r²SCAN run on Ba6Mg23Si in Fm-3m finished: density = 2.61 g/cm³, energy above competing phases = 51 meV/atom, cohesive energy = 1.94 eV/atom, states at Fermi level = 0.53 per eV per atom
r²SCAN run on TaNb2Sn in Ama2 finished: density = 10.83 g/cm³, energy above competing phases = 2 meV/atom, cohesive energy = 6.20 eV/atom, states at Fermi level = 1.24 per eV per atom
r²SCAN+rVV10 run on Cd2PI in I-42d finished: density = 5.03 g/cm³, energy above competing phases = 9 meV/atom, cohesive energy = 2.26 eV/atom
r²SCAN run on YScTe2 in R-3m finished: density = 5.90 g/cm³, energy above competing phases = 62 meV/atom, cohesive energy = 4.56 eV/atom, states at Fermi level = 0.68 per eV per atom